[DFT (r2SCAN)] tetragonal Lu2Ge2O7: static dielectric constant = 10.8